First-principles data

Crystal & System & Method & Remark & Result \\
\hline
gas-phase reaction cyclo[CH(CH3)CH2CH2CH2CH2] → cyclo[C(CH3)CH2CH2CH2CH] + H2 & - & ωB97M-V//PBE0-D3(BJ) & not checked against measurements & reaction enthalpy at 298 K 107.6 kJ/mol \\
gas-phase reaction MoO2Br2 + Si(NH2)(OSiH3)3 → MoO2(NHSi(OSiH3)3)Br + HBr & second reactant: a molecular model of an amino group on oxide; surface modeled: silicon oxynitride & ωB97M-V//ωB97X-D3(BJ) & not checked against measurements & reaction enthalpy at 298 K 23.7 kJ/mol; Gibbs energy of reaction at 100 °C and 1 bar 44.6 kJ/mol; Gibbs energy of reaction at 200 °C and 1 bar 50.6 kJ/mol; Gibbs energy of reaction at 300 °C and 1 bar 56.6 kJ/mol; Gibbs energy of reaction at 400 °C and 1 bar 62.6 kJ/mol \\
gas-phase reaction Ir(iPr-amd)(CO)2 + NH3 → Ir(NH2)(CO)2 + HiPr-amd & iPr-amd: N,N'-diisopropylacetamidinato & ωB97M-V//PBE0-D3(BJ) & not checked against measurements & reaction enthalpy at 298 K 132.9 kJ/mol; Gibbs energy of reaction at 298 K and 1 bar 122 kJ/mol; Gibbs energy of reaction at 500 K and 1 bar 113 kJ/mol; Gibbs energy of reaction at 700 K and 1 bar 102 kJ/mol \\
the gas-phase abstraction SiH(CH3)3 + OH → Si(CH3)3 + H2O & - & PW6B95-D3(BJ)//ωB97X-D3(BJ) & - & reaction enthalpy at 298 K -97.5 kJ/mol \\
the gas-phase reaction Hf(NiPr2)4 → HfH(NiPr2)3 + iPrN=CMe2 & - & ωB97M(2)//PBE0-D3(BJ) & not checked against measurements & reaction enthalpy at 298 K 136.3 kJ/mol \\
gas-phase reaction Ru(C2H5)Cp(CO)2 + B(OH)(OSiH3)2 → Ru(OB(OSiH3)2)Cp(CO)2 + C2H6 & second reactant: a molecular model of boron's hydroxyl; surface modeled: silica & r2SCAN-D4//ωB97X-D3(BJ) & not checked against measurements & reaction enthalpy at 298 K -20.6 kJ/mol \\
gas-phase reaction BiMe3 + H2O → BiMe2(OH) + CH4 & - & r2SCAN-D4//PBE0-D3(BJ) & not checked against measurements & reaction enthalpy at 298 K -44.7 kJ/mol \\
the gas-phase ligand exchange CuCl + Al(C2H5)3 → Cu(C2H5) + Al(C2H5)2Cl & - & r2SCAN-D4//ωB97X-D3(BJ) & not checked against measurements & reaction enthalpy at 298 K -53.3 kJ/mol \\
the gas-phase reaction MoOF4 + SiH(OSiH3)3 → Mo(Si(OSiH3)3)(OH)F4 & second reactant: a molecular model of a hydride; surface modeled: silica & r2SCAN-D4//ωB97X-D3(BJ) & not checked against measurements; a species has a lower, rearranged form & reaction enthalpy at 298 K 97.4 kJ/mol \\
gas-phase reaction SiI3OH → SiI2O + HI & - & rev-vdW-DF2//PBE0-D3(BJ) & not checked against measurements & reaction enthalpy at 298 K 212.5 kJ/mol \\
gas-phase formation of SiHCl2OOH and HCl from SiHCl3 and H2O2 by protonolysis & - & CCSD(T)//ωB97X-D3(BJ) & - & reaction enthalpy at 298 K -8.1 kJ/mol \\
the gas-phase reaction BH2N(CH3)2 → BH2NCH3 + CH3 & - & rev-vdW-DF2//PBE0-D3(BJ) & not checked against measurements & reaction enthalpy at 298 K 353.0 kJ/mol \\
the gas-phase ligand exchange Co(CH2CHCH2)(CO)3 + Si2H6 → CoH(CO)3 + CH2CHCH2SiH2SiH3 & - & PW6B95-D3(BJ)//ωB97X-D3(BJ) & not checked against measurements & reaction enthalpy at 298 K 64.2 kJ/mol \\
gas-phase reaction Si2Cl6 + H2O → SiCl3(OH) + SiHCl3 & - & ωB97M(2)//PBE0-D3(BJ) & not checked against measurements & reaction enthalpy at 298 K -113.3 kJ/mol \\
the gas-phase reaction MoH2Cp2 → MoHCp2 + H & - & ωB97M(2)//PBE0-D3(BJ) & not checked against measurements & reaction enthalpy at 298 K 290.4 kJ/mol \\
the gas-phase reaction Ge(NEt2)2 → Ge(NHEt)(NEt2) + C2H4 & - & CCSD(T)//PBE0-D3(BJ) & not checked against measurements & reaction enthalpy at 298 K 55.4 kJ/mol \\
the gas-phase reaction Ir(MeCp)(chd) → Ir(MeCp) + chd & chd: 1,3-cyclohexadiene & RPBE//PBE0-D3(BJ) & not checked against measurements & reaction enthalpy at 298 K 382.7 kJ/mol \\
the gas-phase reaction N2O → N2 + O & - & rev-vdW-DF2//PBE0-D3(BJ) & not checked against measurements & reaction enthalpy at 298 K 258.8 kJ/mol \\
the gas-phase reaction B(NEt2)3 → BH(NEt2)2 + EtN=CHMe & - & ωB97M(2)//PBE0-D3(BJ) & not checked against measurements & reaction enthalpy at 298 K 133.1 kJ/mol \\
the gas-phase reaction ScCp3 + NH3 → ScCp2(NH2) + CpH & - & r2SCAN-D4//PBE0-D3(BJ) & not checked against measurements & reaction enthalpy at 298 K 15.4 kJ/mol \\
vapor-phase SiH2 insertion into a bond of Al(CH3)2Cl producing Al(SiH2Cl)(CH3)2 & - & PW6B95-D3(BJ)//ωB97X-D3(BJ) & - & reaction enthalpy at 298 K -150.6 kJ/mol \\
bimolecular oxidative-addition reaction between RhCl(CO)(g) and H2(g) producing RhH2Cl(CO)(g) & - & ωB97M-V//ωB97X-D3(BJ) & this method missed its lab check on transition metals' reaction enthalpies & reaction enthalpy at 298 K -103.6 kJ/mol; Gibbs energy of reaction at 100 °C and 1 bar -60.7 kJ/mol; Gibbs energy of reaction at 200 °C and 1 bar -49.1 kJ/mol; Gibbs energy of reaction at 300 °C and 1 bar -37.3 kJ/mol; Gibbs energy of reaction at 400 °C and 1 bar -25.5 kJ/mol \\
gas-phase reaction Li(NEtMe) → LiH + MeN=CHMe & - & ωB97M(2)//PBE0-D3(BJ) & not checked against measurements & reaction enthalpy at 298 K 132.2 kJ/mol \\
gas-phase reaction Zn(NEtMe)2 → Zn(NHMe)(NEtMe) + C2H4 & - & ωB97M-V//PBE0-D3(BJ) & not checked against measurements & reaction enthalpy at 298 K 82.6 kJ/mol; Gibbs energy of reaction at 298 K and 1 bar 31 kJ/mol; Gibbs energy of reaction at 500 K and 1 bar -6 kJ/mol; Gibbs energy of reaction at 700 K and 1 bar -42 kJ/mol \\